DFT results

We ran rev-vdW-DF2//r2SCAN+rVV10 on the etch reaction NiCl2(s) + pyridine(g) → NiCl2(py)(g) (py = pyridine) of periodic bulk crystal of NiCl2 [R-3m] (remark: only r2SCAN+rVV10 has a lab check's verdict) and found that its ΔE_overall per atom removed is 0.84 eV.